Simulation summary

[DFT (LDA)] SrPb2SnTe3S (Pm, #6) (remark: doubtful): hole effective mass (harmonic mean over directions) = 0.168 mₑ
[PET-OMAD-S (machine-learned potential)] Bi2O3 (P-421c), -1% biaxial strain in the (001) plane: strain energy = 0.713 meV per atom, half-trace of the in-plane stress tensor (compression negative) = -0.711 GPa